Simulation summary

At the r2SCAN level, a (110) slab of Ga1 Pd1 Ru1 Zn1 (F-43m) (4.2 Å film) shows a mean nearest-neighbour (NN) spacing of 2.563 Å, a film thickness measured between the outermost atomic centers of 2.493 Å and a shortest interatomic distance d_min of 2.528 Å.
According to HSE06, a (001) slab of Cs1 Ga1 Hg2 Te4 (I222) (9.4 Å film) has a mean nearest-neighbour (NN) spacing of 2.809 Å, a film thickness measured between the outermost atomic centers of 8.336 Å and a shortest interatomic distance d_min of 2.639 Å.